Crystal; Symmetry; System; Theory; Remark; Result
CsRb3Pd2Se4; Cm; -; r2SCAN meta-GGA; -; electron effective mass m* 0.78 m_e
orthorhombic CuSc₃; Immm, #71; (010)-oriented surface, 4.8 Å film; DFT (PBEsol); -; surface energy per unit area 1.22 J m⁻²
tetragonal Sn₄La₁₀O₃; I4/mmm, #139; substitutional bismuth impurity at the tin site (BiSn) (9-fold site), 1 in 8; DFT-LDA; -; average DOS within approximately ±0.4 eV of the Fermi level 0.818 states/eV per atom
orthorhombic In₈PCAs₆; Amm2, #38; far pair; PET-MAD-S 1.6 (machine-learned potential); -; pair binding energy (negative = bound) 0.171 eV
MoIr; P4/mmm; (110) surface, 5.8 Å film; r2SCAN meta-GGA; -; surface energy per unit area 3.43 J m⁻²
SnTe3; P4/mmm; (110) surface, 12.6 Å film; HSE06 hybrid DFT; doubtful: it includes the strain energy of another functional's geometry; surface energy per unit area 0.11 J m⁻²
monoclinic Zn₂Ge₃O₈; C2/m, #12; -; DFT (PBEsol); without LO-TO splitting; highest optical phonon frequency at Γ 741 cm^-1
cubic IrRuMnGe; F-43m, #216; -; PET-OMat-S (machine-learned potential); -; "Hill-averaged shear modulus G_H 92.96 GPa; polycrystalline Young's modulus (Hill) 244.3 GPa; single-crystal elastic constant C11 325.2 GPa; single-crystal elastic constant C12 165.8 GPa; single-crystal elastic constant C44 103.0 GPa; polycrystalline Poisson's ratio ν (Hill average) 0.314"
orthorhombic Mo₃W₂V₃; Immm, #71; (010)-oriented surface, 8.7 Å film; HSE06 hybrid DFT; doubtful: it includes the strain energy of another functional's geometry; surface energy per unit area 3.23 J m⁻²
tetragonal Co₄Cr; I4/m, #87; (001)-oriented surface, 5.2 Å film; DFT (PBEsol); doubtful; surface energy per unit area 3.20 J m⁻²
orthorhombic In₂Pd₃As; Cmc2₁, #36; (100)-oriented surface, 11.6 Å film; r2SCAN meta-GGA; -; work function Φ 4.33 eV
trigonal Mo₃Nb₂HfN₆; P312, #149; -; HSE06 hybrid DFT; -; average DOS within approximately ±0.4 eV of the Fermi level 0.308 states/eV per atom